Relaxed structures from a DFT study of these cases:
- an O vacancy with added 2 H near the interface of amorphous SiO2 on β-Ga2O3(-201)
- an O vacancy near the interface of amorphous SiO2 on β-Ga2O3(-201)

They can include metastable forms and reference structures, such as a clean host or a free molecule. Learned potentials proposed many of the starting structures, and made any amorphous part.

A periodic cell (Ga60H2O155Si33), relaxed in r2SCAN:
250
Lattice="10.5862 0 0 0.3246 10.5813 0 0 0 27.0751" pbc="T T T"
Ga 7.988 0.59 0.348
Ga 4.088 6.811 0.359
Ga 10.269 2.896 0.596
Ga 1.767 4.757 0.677
O 9.765 1.123 0.821
O 3.505 5.15 0.915
O 5.822 7.167 0.899
O 8.047 9.39 0.853
O 8.988 6.585 1.048
O 2.036 0.369 1.219
O 1.401 3.053 1.171
O 10.769 8.913 1.228
Ga 6.372 8.841 1.265
O 6.928 1.643 1.366
O 6.296 4.476 1.431
O 3.009 8.006 1.355
O 5.115 10.106 1.443
O 4.099 2.374 1.452
O 9.065 3.881 1.509
O 0.813 6 1.618
Ga 7.449 3.233 2.249
Ga 4.569 4.067 2.213
Ga 9.037 8.438 2.215
Ga 0.143 0.086 2.253
Ga 5.308 1.201 2.285
Ga 6.594 6.101 2.306
Ga 2.47 2.087 2.408
Ga 1.45 7.551 2.407
Ga 3.517 9.607 2.372
Ga 9.696 5.457 2.506
O 7.214 7.99 2.937
O 9.517 10.042 3.216
O 0.79 1.502 3.321
O 1.71 9.308 3.294
O 3.494 0.721 3.426
O 5.787 2.861 3.41
O 3.003 3.638 3.429
O 7.972 5.313 3.414
O 5.098 5.662 3.374
O 10.072 7.288 3.377
O 6.357 0.09 3.572
O 8.532 2.274 3.595
O 4.542 8.53 3.616
O 0.135 4.369 3.685
O 2.318 6.507 3.728
Ga 8.027 0.597 4.109
Ga 10.223 2.674 4.164
Ga 1.847 4.796 4.197
Ga 4.04 6.867 4.197
Ga 6.206 9.029 4.198
Ga 5.593 3.069 5.212
Ga 9.939 7.312 5.238
Ga 1.541 9.414 5.176
Ga 3.415 0.916 5.266
Ga 7.787 5.21 5.251
O 5.094 1.397 5.829
O 7.281 3.542 5.814
O 1.039 7.753 5.798
O 3.212 9.82 5.812
O 0.056 0.029 5.946
O 9.476 5.642 5.854
O 8.721 8.517 5.892
O 7.895 0.706 5.984
O 2.25 2.116 6.041
O 10.086 2.799 6.03
O 4.428 4.239 6.017
O 6.59 6.414 5.951
O 3.842 7.019 6.038
O 6.014 9.159 6.017
O 1.658 4.895 6.055
Ga 0.694 1.538 7.04
Ga 8.31 2.443 7.015
Ga 2.884 3.642 7.049
Ga 5.054 5.787 7.003
Ga 2.072 6.652 7.006
Ga 7.21 7.928 7.019
Ga 9.4 10.018 6.957
Ga 6.105 0.34 7.058
Ga 10.505 4.53 7.078
Ga 4.237 8.781 7.055
O 9.516 1.18 8.015
O 3.259 5.389 8.013
O 5.449 7.539 8.011
O 7.629 9.66 8
O 6.784 1.855 8.088
O 1.073 3.288 8.125
O 8.93 3.954 8.102
O 0.566 6.059 8.131
O 2.71 8.139 8.089
O 10.454 8.904 8.13
O 4.859 10.335 8.056
O 6.079 4.73 8.23
O 8.281 6.848 8.189
O 1.702 0.452 8.282
O 3.91 2.602 8.316
Ga 5.609 3.054 8.838
Ga 7.763 5.194 8.787
Ga 9.954 7.274 8.808
Ga 1.53 9.347 8.802
Ga 3.383 0.924 8.911
Ga 3.029 5.482 9.815
Ga 9.431 1.162 9.855
Ga 5.209 7.695 9.858
Ga 7.476 9.737 9.876
Ga 0.86 3.416 10.013
O 9.241 10.049 10.243
O 6.936 8.051 10.328
O 4.704 5.997 10.361
O 0.458 1.706 10.536
O 2.571 3.854 10.538
O 7.565 5.341 10.627
O 4.13 8.921 10.621
O 1.319 9.269 10.633
O 5.986 0.264 10.717
O 3.185 1.129 10.728
O 5.677 3.208 10.702
O 9.811 7.275 10.663
O 10.214 4.482 10.929
O 2.05 6.528 11.019
O 8.363 1.999 11.169
Ga 5.742 4.968 11.559
Ga 7.886 7.066 11.613
Ga 10.222 9.083 11.597
Ga 2.662 8.41 11.741
Ga 6.477 1.723 11.786
Ga 0.217 6.089 11.818
Ga 1.49 0.72 11.891
Ga 3.603 2.738 11.868
Ga 8.489 4.077 11.906
Ga 4.68 10.407 11.901
O 8.555 8.708 12.372
O 10.387 0.105 12.56
O 4.204 4.405 12.613
O 6.303 6.422 12.6
O 4.846 1.571 12.674
Ga 2.927 5.702 12.686
O 2.938 10.04 12.654
Ga 9.097 1.314 12.873
O 2.012 2.3 12.875
O 0.68 7.85 12.87
O 1.258 5.072 13.045
O 8.984 6.096 12.954
O 3.601 7.329 12.988
O 5.655 9.313 13.14
O 7.449 0.739 13.38
Ga 7.421 9.506 13.545
Ga 5.324 7.573 13.745
O 9.947 2.629 13.906
Ga 1.065 3.446 13.917
H 6.312 3.744 14.019
Si 8.444 6.632 14.465
O 7.35 7.848 14.507
Si 0.611 7.888 14.526
H 9.386 2.911 14.652
O 0.898 9.414 14.981
O 1.686 6.845 15.114
O 9.776 7.324 15.089
Si 6.873 3.998 15.334
O 7.867 5.31 15.257
O 4.818 7.255 15.445
O 0.98 4.168 15.562
O 7.757 2.647 15.726
O 9.265 0.399 15.759
Si 1.589 5.561 16.113
Si 0.53 10.467 16.15
O 1.182 1.196 16.306
O 5.62 4.181 16.339
O 3.156 5.317 16.407
Si 8.135 1.282 16.548
O 3.335 2.809 16.672
Si 4.848 8.015 16.822
O 3.877 9.347 16.924
O 6.84 0.409 16.978
Si 4.134 4.182 16.982
O 6.377 8.508 17.171
Si 2.115 2.014 17.389
O 0.668 6.011 17.356
O 0.611 9.6 17.5
O 8.933 1.722 17.874
Si 6.731 9.809 18.048
O 4.299 7.141 18.092
O 2.915 0.995 18.328
O 8.166 4.207 18.29
O 1.257 2.962 18.389
Si 3.785 10.076 18.381
O 4.352 4.53 18.562
Si 10.687 6.32 18.823
O 9.073 6.518 18.901
O 5.351 10.136 18.885
Si 8.484 2.784 18.99
O 6.442 6.143 19.007
Si 1.011 9.224 19.022
O 7.994 9.544 19.037
Si 4.833 6.001 19.088
Si 7.878 5.496 19.249
O 2.606 9.379 19.274
O 0.728 7.685 19.367
O 7.077 2.299 19.637
Si 0.645 3.49 19.801
O 0.54 5.099 19.78
O 10.542 10.135 19.883
O 9.742 2.87 20.001
Si 8.986 9.827 20.292
O 4.275 6.228 20.582
O 7.894 4.944 20.768
O 8.031 0.467 21.133
Si 6.895 1.604 21.094
O 1.521 3.109 21.085
O 5.4 1.01 21.233
O 9.089 8.572 21.317
O 3.256 10.398 21.763
Si 7.244 4.358 22.13
Si 4.367 5.708 22.113
Si 4.131 0.861 22.221
O 7.25 2.738 22.19
O 5.693 4.791 22.258
Si 2.339 3.398 22.446
O 3.531 2.325 22.48
O 3.024 4.861 22.475
O 0.874 8.845 22.568
Si 9.813 8.673 22.767
Si 2.142 9.843 22.862
O 4.512 6.969 23.109
O 8.198 4.929 23.289
O 1.159 0.623 23.405
O 9.226 10.015 23.479
O 4.729 0.352 23.634
O 9.337 7.351 23.578
O 1.347 3.178 23.742
O 3.077 9.234 24.029
Si 8.269 6.269 24.185
O 6.766 6.791 24.341
Si 0.805 1.806 24.416
Si 5.223 7.198 24.564
O 9.802 1.66 24.693
Si 4.391 9.936 24.702
Si 8.937 0.262 24.86
O 5.405 8.753 25.044
O 7.612 0.693 25.642
O 8.737 5.839 25.648
O 4.289 6.507 25.665
O 1.471 1.556 25.895
O 9.932 9.741 25.873
O 3.665 0.169 26.044
O 0.268 7.267 26.277
O 1.808 9.455 26.303
Si 2.181 0.293 26.654
O 0.159 4.643 26.669
Si 0.385 8.823 26.653
Si 9.842 6.071 26.774

A periodic cell (Ga60H2O155Si33, charge +1, net moment 1 μB), relaxed in r2SCAN:
250
Lattice="10.5862 0 0 0.3246 10.5813 0 0 0 27.0751" pbc="T T T"
Ga 4.168 6.922 0.298
Ga 8.074 0.643 0.421
Ga 10.363 2.917 0.644
Ga 1.825 4.83 0.651
O 3.586 5.236 0.811
O 9.867 1.141 0.861
O 5.913 7.246 0.867
O 8.147 9.445 0.943
O 1.539 3.077 1.074
O 8.961 6.504 1.069
O 2.146 0.312 1.21
Ga 6.459 8.904 1.315
O 10.808 8.876 1.293
O 7.047 1.714 1.447
O 6.4 4.535 1.433
O 3.147 8.056 1.429
O 4.221 2.456 1.467
O 5.232 10.193 1.507
O 9.192 3.882 1.611
O 0.921 6.04 1.677
Ga 4.656 4.178 2.182
Ga 0.266 0.132 2.281
Ga 5.413 1.291 2.338
Ga 7.544 3.317 2.325
Ga 6.717 6.169 2.272
Ga 9.113 8.547 2.339
Ga 2.581 2.182 2.387
Ga 1.563 7.612 2.42
Ga 3.626 9.683 2.411
Ga 9.796 5.513 2.533
O 7.288 8.058 2.99
O 0.903 1.602 3.293
O 5.188 5.769 3.341
O 1.806 9.39 3.332
O 9.641 10.131 3.3
O 3.598 0.832 3.448
O 3.089 3.76 3.387
O 8.053 5.359 3.442
O 10.134 7.344 3.424
O 5.889 2.962 3.456
O 6.468 0.18 3.649
O 8.635 2.364 3.693
O 0.243 4.462 3.746
O 4.635 8.642 3.693
O 2.415 6.624 3.796
Ga 8.136 0.69 4.174
Ga 10.346 2.758 4.187
Ga 1.959 4.9 4.22
Ga 4.155 6.954 4.225
Ga 6.301 9.121 4.259
Ga 1.7 9.521 5.214
Ga 3.566 1.049 5.287
Ga 5.738 3.19 5.253
Ga 7.915 5.326 5.277
Ga 10.083 7.418 5.285
O 5.237 1.525 5.89
O 7.415 3.668 5.887
O 9.595 5.759 5.903
O 1.167 7.885 5.866
O 3.362 9.964 5.863
O 0.236 0.148 6.016
O 6.744 6.538 6.012
O 8.889 8.637 5.984
O 8.037 0.827 6.06
O 2.421 2.26 6.074
O 10.252 2.917 6.066
O 4.59 4.37 6.072
O 1.824 5.023 6.092
O 4.001 7.144 6.082
O 6.167 9.287 6.088
Ga 8.468 2.575 7.05
Ga 9.57 10.151 7.013
Ga 6.259 0.486 7.116
Ga 0.883 1.671 7.066
Ga 3.049 3.791 7.097
Ga 10.668 4.66 7.085
Ga 5.205 5.919 7.062
Ga 2.24 6.787 7.059
Ga 7.369 8.052 7.078
Ga 4.398 8.93 7.104
O 9.699 1.329 8.043
O 3.437 5.542 8.093
O 0.701 6.197 8.127
O 5.62 7.678 8.072
O 2.857 8.319 8.1
O 7.79 9.816 8.078
O 5.031 10.481 8.147
O 6.944 1.999 8.192
O 1.269 3.438 8.152
O 9.121 4.062 8.16
O 6.251 4.869 8.313
O 8.425 6.988 8.291
O 10.585 9.1 8.274
O 1.893 0.647 8.389
O 4.065 2.755 8.394
Ga 7.952 5.3 8.832
Ga 10.129 7.413 8.837
Ga 5.754 3.212 8.924
Ga 1.705 9.521 8.852
Ga 3.58 1.088 9.019
Ga 9.605 1.482 9.851
Ga 3.282 5.715 9.927
Ga 5.464 7.827 9.911
Ga 7.626 9.989 9.922
Ga 1.145 3.596 10.009
O 4.978 6.141 10.437
O 7.153 8.298 10.441
O 9.33 10.438 10.437
O 0.638 1.94 10.621
O 2.816 4.072 10.61
O 4.337 9.065 10.618
O 7.838 5.428 10.704
O 2.189 6.97 10.683
O 10.02 7.487 10.706
O 1.518 9.605 10.695
O 6.1 0.506 10.817
O 5.695 3.369 10.844
O 3.508 1.363 10.912
O 10.588 4.772 10.924
O 8.514 2.487 11.08
Ga 8.187 7.23 11.6
Ga 10.422 9.342 11.605
Ga 5.904 5.154 11.739
Ga 0.744 6.356 11.7
Ga 2.844 8.516 11.728
Ga 6.698 1.985 11.777
Ga 4.86 10.449 11.847
Ga 8.964 4.364 11.871
Ga 1.722 0.893 11.966
Ga 3.748 3.087 12.005
O 8.861 8.826 12.507
O 6.574 6.65 12.598
O 0.033 0.326 12.665
Ga 9.371 1.602 12.72
O 3.173 10.172 12.687
O 0.968 8.055 12.825
O 4.458 4.628 12.923
O 3.861 7.473 12.922
O 2.17 2.52 12.962
O 1.741 5.366 13.001
O 9.121 6.135 12.964
O 7.731 0.947 13.116
O 5.194 1.992 13.124
O 9.837 3.281 13.219
O 5.891 9.573 13.193
Ga 0.986 3.786 13.633
Ga 7.697 9.736 13.562
Ga 5.593 7.788 13.702
Ga 3.384 5.94 13.802
H 6.741 3.542 14.418
Si 8.585 6.816 14.434
O 7.469 8.044 14.534
Si 0.771 8.069 14.452
Si 5.768 2.466 14.619
O 9.947 7.508 14.971
O 0.929 9.565 15.017
O 1.826 7 15.107
O 0.464 4.513 15.236
O 4.755 6.946 15.198
O 6.526 1.24 15.391
O 8.055 5.641 15.402
H 8.66 4.9 15.525
O 4.596 2.975 15.614
O 9.122 10.471 15.725
O 2.962 5.017 15.77
Si 1.386 5.613 15.918
Si 10.669 10.163 16.258
Si 7.562 0.681 16.49
Si 3.596 3.73 16.609
Si 4.601 7.604 16.674
O 3.637 8.926 16.749
O 0.509 0.904 16.812
O 2.242 2.895 16.816
O 6.093 8.012 17.172
O 0.731 6.034 17.301
O 8.363 1.746 17.374
O 10.642 9.017 17.392
O 6.983 10.391 17.459
Si 1.691 1.64 17.655
O 3.932 6.668 17.826
O 2.988 0.708 17.852
O 4.266 4.172 18.021
O 7.794 4.056 18.144
Si 3.486 9.723 18.173
Si 6.37 9.156 18.279
Si 8.058 2.582 18.715
Si 10.506 6.067 18.707
O 8.891 6.281 18.689
Si 4.59 5.577 18.824
O 6.167 5.917 18.902
Si 0.576 8.886 18.928
O 4.91 9.505 18.944
O 2.135 9.323 18.99
O 1.178 2.173 19.078
Si 7.646 5.335 19.121
O 0.272 4.67 19.394
O 7.487 8.788 19.378
O 6.732 2.043 19.463
O 0.507 7.364 19.461
O 9.308 2.551 19.74
O 10.069 9.786 19.734
Si 0.212 3.152 19.926
O 3.99 5.684 20.321
Si 8.597 9.439 20.372
O 7.74 4.838 20.658
O 7.685 0.2 21.024
Si 6.633 1.415 20.964
O 5.133 0.847 21.16
O 0.688 3.242 21.452
O 8.862 8.332 21.498
O 3.019 10.154 21.628
O 3.038 2.209 21.831
Si 4.181 5.444 21.94
Si 3.759 0.787 22.006
O 7.114 2.569 21.996
Si 7.099 4.197 22.015
O 5.525 4.559 22.12
Si 2.001 3.304 22.402
O 2.814 4.699 22.412
O 0.688 8.674 22.577
Si 1.95 9.683 22.806
O 4.389 6.751 22.876
Si 9.654 8.511 22.892
O 8.027 4.772 23.204
O 0.998 0.506 23.289
O 4.158 0.607 23.572
O 9.114 9.894 23.57
O 9.223 7.181 23.707
O 1.435 2.99 23.897
O 2.896 9.127 23.985
Si 8.12 6.068 24.183
O 6.618 6.605 24.289
Si 5.124 7.206 24.283
O 5.431 8.816 24.287
Si 0.812 1.603 24.445
Si 4.257 9.883 24.497
O 9.809 1.565 24.753
Si 8.911 0.191 24.924
O 4.221 6.86 25.564
O 7.611 0.648 25.732
O 8.595 5.622 25.655
O 1.564 1.244 25.84
O 9.986 9.732 25.933
O 4.066 10.362 26.04
O 10.682 7.209 26.272
O 1.838 9.208 26.394
Si 2.265 0.034 26.662
O 0.151 4.644 26.707
Si 0.352 8.728 26.709
Si 9.711 5.982 26.751

A periodic cell (Ga60H2O155Si33, charge +1, net moment 1 μB), relaxed in r2SCAN:
250
Lattice="10.5862 0 0 0.3246 10.5813 0 0 0 27.0751" pbc="T T T"
Ga 4.098 6.837 0.337
Ga 8.003 0.595 0.373
Ga 10.279 2.888 0.627
Ga 1.772 4.761 0.687
O 9.791 1.108 0.841
O 3.522 5.163 0.874
O 5.832 7.175 0.906
O 8.061 9.396 0.891
O 8.977 6.534 1.044
O 1.43 3.036 1.145
O 2.06 0.334 1.238
Ga 6.386 8.842 1.304
O 10.766 8.883 1.262
O 6.953 1.641 1.413
O 3.036 8.006 1.394
O 4.122 2.38 1.477
O 6.307 4.477 1.454
O 5.143 10.111 1.512
O 9.086 3.856 1.567
O 0.845 5.978 1.683
Ga 4.573 4.087 2.215
Ga 0.165 0.083 2.275
Ga 5.326 1.212 2.327
Ga 7.457 3.239 2.292
Ga 6.601 6.106 2.32
Ga 9.045 8.46 2.264
Ga 2.485 2.096 2.415
Ga 1.475 7.55 2.428
Ga 3.533 9.611 2.41
Ga 9.708 5.457 2.52
O 7.218 7.998 2.971
O 0.804 1.517 3.331
O 1.716 9.314 3.328
O 9.538 10.054 3.261
O 5.798 2.875 3.448
O 3.003 3.669 3.423
O 7.974 5.316 3.44
O 5.1 5.676 3.391
O 10.061 7.286 3.407
O 3.504 0.74 3.456
O 6.37 0.107 3.634
O 8.538 2.287 3.66
O 0.137 4.386 3.738
O 4.545 8.545 3.675
O 2.323 6.539 3.791
Ga 8.043 0.607 4.151
Ga 10.24 2.684 4.188
Ga 1.855 4.817 4.22
Ga 4.055 6.874 4.242
Ga 6.211 9.043 4.238
Ga 5.612 3.082 5.247
Ga 1.561 9.419 5.209
Ga 3.436 0.935 5.292
Ga 7.794 5.221 5.274
Ga 9.957 7.312 5.267
O 3.227 9.845 5.85
O 5.11 1.417 5.88
O 7.294 3.56 5.873
O 9.474 5.653 5.901
O 1.039 7.776 5.862
O 0.078 0.032 6.006
O 7.909 0.714 6.038
O 6.605 6.417 6.007
O 8.751 8.512 5.97
O 2.279 2.137 6.073
O 10.113 2.809 6.068
O 4.46 4.254 6.074
O 1.689 4.913 6.09
O 3.865 7.034 6.092
O 6.037 9.171 6.066
Ga 8.329 2.454 7.045
Ga 9.419 10.029 7.005
Ga 6.121 0.358 7.099
Ga 0.726 1.55 7.06
Ga 2.913 3.666 7.088
Ga 10.531 4.542 7.092
Ga 5.07 5.8 7.066
Ga 2.097 6.67 7.059
Ga 7.226 7.927 7.062
Ga 4.252 8.804 7.091
O 9.525 1.208 8.061
O 1.131 3.307 8.144
O 3.287 5.411 8.087
O 0.564 6.074 8.136
O 5.473 7.563 8.068
O 2.711 8.193 8.113
O 7.646 9.67 8.053
O 4.88 10.35 8.108
O 6.808 1.873 8.165
O 8.977 3.94 8.167
O 1.716 0.496 8.336
O 6.107 4.749 8.311
O 8.271 6.845 8.284
O 10.424 8.962 8.267
O 3.929 2.619 8.379
Ga 7.801 5.167 8.848
Ga 9.967 7.278 8.828
Ga 5.619 3.077 8.903
Ga 1.539 9.389 8.851
Ga 3.405 0.939 8.963
Ga 9.374 1.326 9.881
Ga 3.097 5.553 9.913
Ga 5.269 7.727 9.906
Ga 7.461 9.781 9.899
Ga 1.01 3.407 10.002
O 4.786 6.026 10.408
O 6.99 8.086 10.428
O 9.147 10.263 10.431
O 0.403 1.794 10.602
O 2.666 3.905 10.618
O 5.949 0.317 10.713
O 7.696 5.232 10.735
O 2.035 6.806 10.726
O 9.831 7.307 10.698
O 4.177 8.944 10.671
O 1.325 9.446 10.698
O 3.151 1.157 10.787
O 5.656 3.268 10.788
O 10.425 4.601 10.881
O 8.306 2.295 11.207
Ga 7.99 7.034 11.627
Ga 10.232 9.174 11.607
Ga 5.671 4.997 11.664
Ga 0.547 6.201 11.674
Ga 2.702 8.376 11.741
Ga 6.429 1.75 11.784
Ga 8.862 4.156 11.834
Ga 1.494 0.696 11.895
Ga 4.657 10.442 11.939
Ga 3.553 2.807 12.014
O 8.668 8.646 12.486
O 6.37 6.419 12.628
O 10.388 0.172 12.656
O 4.823 1.602 12.726
O 2.949 10.008 12.699
O 0.722 7.856 12.826
Ga 9.126 1.419 12.871
O 1.935 2.313 12.926
H 7.11 3.773 12.884
O 4.267 4.413 12.869
O 1.461 5.148 12.987
O 8.923 5.912 12.998
O 3.672 7.268 12.972
O 5.712 9.367 13.155
O 7.469 0.783 13.285
O 9.647 3.134 13.289
Ga 7.484 9.533 13.527
Ga 3.121 5.683 13.617
Ga 0.827 3.547 13.711
Ga 5.4 7.625 13.711
H 6.775 3.747 13.812
Si 8.42 6.581 14.467
O 7.363 7.835 14.517
Si 0.579 7.879 14.461
O 0.88 9.376 14.944
O 1.675 6.827 15.043
O 9.786 7.251 15.047
Si 6.989 3.943 15.41
O 0.697 4.193 15.416
O 7.848 5.318 15.376
O 4.791 7.219 15.38
O 9.206 0.319 15.679
O 7.69 2.537 15.751
O 3.106 5.122 15.771
O 5.52 4.043 16.046
Si 1.462 5.482 15.967
Si 0.459 10.389 16.125
O 1.084 1.112 16.333
Si 8.097 1.166 16.531
O 3.165 2.742 16.531
Si 4.031 4.083 16.673
Si 4.802 7.995 16.761
O 3.86 9.342 16.853
O 6.802 0.295 16.952
O 6.331 8.422 17.167
Si 2.034 1.941 17.377
O 0.843 5.938 17.358
O 0.49 9.478 17.443
O 8.898 1.582 17.858
O 4.178 7.099 17.976
Si 6.689 9.722 18.052
O 8.067 4.059 18.167
O 4.153 4.544 18.217
O 2.923 0.975 18.29
Si 3.745 10.036 18.331
O 1.195 2.897 18.379
O 9.027 6.38 18.668
O 6.353 5.982 18.756
Si 10.651 6.243 18.752
Si 8.406 2.669 18.937
Si 4.741 5.915 18.905
O 5.298 10.056 18.868
Si 0.938 9.152 18.967
Si 7.807 5.394 19.079
O 7.94 9.466 19.053
O 2.535 9.331 19.172
O 0.63 7.618 19.326
O 6.998 2.195 19.587
O 0.444 5.037 19.733
Si 0.55 3.43 19.782
O 10.507 10.08 19.837
O 9.645 2.818 19.952
Si 8.961 9.777 20.288
O 4.256 6.061 20.429
O 7.816 4.927 20.621
O 8.06 0.449 21.107
Si 6.883 1.541 21.08
O 1.372 3.08 21.097
O 5.436 0.863 21.28
O 9.069 8.543 21.33
O 3.264 10.301 21.734
Si 7.236 4.345 22.029
Si 4.347 5.639 22.007
O 7.256 2.725 22.111
Si 4.093 0.823 22.18
O 3.517 2.314 22.204
O 5.68 4.741 22.178
Si 2.313 3.356 22.379
O 2.992 4.822 22.379
O 0.858 8.797 22.557
Si 9.797 8.658 22.783
Si 2.135 9.785 22.844
O 4.491 6.909 22.992
O 8.222 4.941 23.148
O 1.165 0.591 23.337
O 9.247 10.018 23.492
O 9.296 7.352 23.598
O 4.542 0.504 23.697
O 1.443 3.111 23.749
O 3.052 9.195 24.034
Si 8.246 6.219 24.14
O 6.717 6.652 24.303
Si 0.886 1.738 24.416
Si 5.208 7.194 24.446
O 9.888 1.621 24.745
O 5.505 8.773 24.739
Si 4.383 9.905 24.67
Si 8.973 0.251 24.887
O 8.722 5.759 25.597
O 4.255 6.66 25.618
O 7.653 0.717 25.663
O 1.614 1.448 25.851
O 9.922 9.705 25.898
O 4.053 10.52 26.131
O 0.225 7.228 26.292
O 1.796 9.38 26.336
Si 2.23 0.185 26.678
O 0.143 4.626 26.701
Si 0.363 8.778 26.683
Si 9.792 6.028 26.752
